Ca2RuZn3 (space group R-3m), Li substituting for Ca, 1 in 8 | HSE06 | substitution energy E$_{sub}$ 0.0 eV
As$_{2}$GaIn$_{3}$N$_{2}$ (space group Cm), neutral hydrogen interstitial, pure-element reservoirs, 48-atom supercell | r2SCAN | energy of formation 0.1 eV